First-principles data

When self-trapped holes (a peroxide at charge +2) in amorphous In-Zn oxide (In:Zn = 1:3) (on atoms within a few Å of an O site at the top of the valence band, originally bonded to Zn at 1.98 Å, Zn at 1.98 Å, In at 2.07 Å, Zn at 2.14 Å, Fermi level at the conduction band minimum, against the perfect film) is calculated with r²SCAN (remark: a learned potential made the glass; not checked against measurements, and a related check on crystals missed; a single hole may be bound too weakly; one site in one model; the holes would rather be in the valence band), the defect formation energy, q = +1 is 1.11 eV.
When Sc(cyclo[CCHCHCHCH])CpCl adsorbed on Al/Sc-terminated Al3Sc(111) is calculated with rev-vdW-DF2 (remark: this method missed its lab check), the formation energy relative to Sc(s), CH4(g), HCl(g) and H2(g) is 5.77 eV.